r2SCAN+rVV10 shifted to the HSE06 gap predicts that BCl3 (trichloroborane) [P63/m] has a no(589 nm) of 1.75 and an index of refraction along c at a wavelength of 589 nm of 1.55.
r2SCAN+U shifted to the HSE06 gap predicts that MnSnO5P [P-1] has a refractive index in the long-wavelength limit of 2.01, an electronic contribution to the dielectric constant of 4.02, a real refractive index (589 nm) of 2.11, a static electronic birefringence of 0.261, a birefringence at 589 nm of 0.397 and a photon energy hν at the 1 per micron onset of direct absorption of 2.68 eV.